HfZrO4 (space group Pc), Al on Hf's site next to a vacancy of O, polar orthorhombic phase, Hf and Zr in alternate (001) planes, charge 0, spin 1/2, on the O site with 2 Hf and 2 Zr at a mean 2.19 Å, about C1 symmetry, nucleus: O with 2 Hf at 2.14 to 2.21 Å and 2 Zr at 2.14 to 2.26 Å, 2.21 Å from the atom with the most spin / HSE06 / isotropic part of the ¹⁷O hyperfine tensor: -11.4 MHz / anisotropic part b of the ¹⁷O hyperfine interaction (A∥ = a_iso + 2b): -3.53 MHz / ¹⁷O C_Q: -1.43 MHz / electric field gradient asymmetry parameter: 0.34 / atomic spin population (Voronoi partitioning): 0.057 electrons / l = 0 projected spin population in the atom's PAW sphere: 0.001 electrons
wz-BeO, at its own relaxed lattice constants / r2SCAN+rVV10 (remark: not checked against measurements) / longitudinal acoustic velocity along c (open circuit): 12.91 km s⁻¹
Σ25 [11-2] symmetrical tilt boundary on the (534) plane in face-centred cubic copper / RPBE (remark: the same calculation in r2SCAN missed its lab check) / GBE (grain boundary energy): 0.715 J m-2
electron-induced heterolytic cleavage RuHF → RuH⁺ + F⁻ in the gas phase / r2SCAN-D4//ωB97X-D3(BJ) (remark: not checked against measurements; a ground state's spin is unsure) / thermodynamic threshold energy at 0 K: 9.58 eV
alpha-aluminum(III) oxide, Sb at the Al position, at the chemical-potential limit giving the lowest formation energy, Δμ(Sb) = 0 eV, Δμ(Al) = -4.66 eV (elemental references) / r2SCAN with HSE06 band edges (remark: not checked against measurements) / formation energy E_f of the defect with charge +2 for a Fermi level at the top of the valence band: -4.29 eV / formation energy E_f of the defect with charge +1 for a Fermi level at the top of the valence band: 0.00 eV / formation energy E_f of the defect with charge 0 for a Fermi level at the top of the valence band: 4.17 eV / formation energy E_f of the defect with charge -1 for a Fermi level at the top of the valence band: 11.14 eV / formation energy E_f of the defect with charge -2 for a Fermi level at the top of the valence band: 18.33 eV / formation energy E_f of the defect with charge -3 for a Fermi level at the top of the valence band: 26.86 eV
formation of RhH(Me-amd)(OH)(CO) from Rh(Me-amd)(CO) and H2O by gas-phase oxidative addition, Me-amd: N,N'-dimethylacetamidinate / transition-state theory with Eckart tunneling on ωB97M-V//ωB97X-D3(BJ) (remark: this method missed its lab check on rates; may be far slower at low pressure) / base-10 logarithm of the high-pressure-limit probability of reaction per collision at 100 °C: -8.1 / base-10 logarithm of the high-pressure-limit probability of reaction per collision at 200 °C: -7.4 / base-10 logarithm of the high-pressure-limit probability of reaction per collision at 300 °C: -6.9 / base-10 logarithm of the high-pressure-limit probability of reaction per collision at 400 °C: -6.5
gallium mononitride (GaN), Ru at the Ga position, most stable configuration of each charge state / HSE06 (remark: not checked against measurements) / relaxation volume in charge state 0: 3.4 Å3 / biaxial strain coefficient of the formation energy, (001) plane, tensile strain positive, charge state q = 0: -115 meV/% / strain derivative of the defect formation energy for uniaxial stress along [100] (tensile strain positive), charge state 0, minimum over defect orientations: -80 meV/% / strain derivative of the defect formation energy for uniaxial stress along [100] (tensile strain positive), charge state 0, maximum over defect orientations: -19 meV/%
the reaction SiF2N(CH3)2* → N(CH3)2* + SiF2* on Si-terminated CoSi2(111) / RPBE//rev-vdW-DF2 (remark: not checked against measurements) / surface reaction energy ΔE, each adsorbate in its own cell: 0.58 eV